First-principles data

We ran PBEsol on C₂Ge₂Si₃Ta (Cmm2) and found that its density of states N(E) averaged over approximately E_F ± 0.2 eV is 0.403 states/eV per atom.

When Cu₅Pt (Cmmm) (+2% uniaxial deformation along [001]) is calculated with rev-vdW-DF2, the density of states N(E) averaged over approximately E_F ± 0.2 eV is 0.319 states/eV per atom.

When Hf₃N₄V (Imm2) is calculated with rVV10, the density of states N(E) averaged over approximately E_F ± 0.2 eV is 0.434 states/eV per atom.

We ran optB88-vdW on zinc-blende BiIn ((110) biaxial strain, ε = -2.4%) (remark: doubtful) and found that its density of states N(E) averaged over approximately E_F ± 0.2 eV is 0.119 states/eV per atom.

We ran PBE on Fe₃GaGeMn₃ (P4mm) (ε_biax = +2.25% in the (001) plane, all other strains zero) (remark: doubtful) and found that its density of states N(E) averaged over approximately E_F ± 0.2 eV is 0.842 states/eV per atom.

We ran PBEsol on MnNiP (P-62m) and found that its density of states N(E) averaged over approximately E_F ± 0.2 eV is 0.612 states/eV per atom, its spin polarization near the Fermi level is -64.49 % and its maximum local spin moment is 2.263 Bohr magnetons.

We ran LDA on Ni₂SbZr (P6₃/mmc) and found that its density of states N(E) averaged over approximately E_F ± 0.2 eV is 0.740 states/eV per atom.

We ran LAK on GaC (P63/mmc) and found that its density of states N(E) averaged over approximately E_F ± 0.2 eV is 0.358 states/eV per atom.

We ran PBEsol on Si₂Sn (Fm-3m) and found that its density of states N(E) averaged over approximately E_F ± 0.2 eV is 0.595 states/eV per atom, its mean Fermi speed is 10.92 10⁵ m/s and its relative energy E_rel (reference: P-3m1 structure) is 509.9 meV/atom.

When Mo₃Sb₂ (R-3m) (under an applied pressure of 9 GPa) is calculated with PBE, the density of states N(E) averaged over approximately E_F ± 0.2 eV is 0.773 states/eV per atom.

We ran PBEsol on GeNi₃Si₃W (Pm) and found that its density of states N(E) averaged over approximately E_F ± 0.2 eV is 0.407 states/eV per atom.

We ran PW91 on Li2PbSi (P63/mmc) (at 0.5 GPa) (remark: doubtful) and found that its density of states N(E) averaged over approximately E_F ± 0.2 eV is 0.358 states/eV per atom.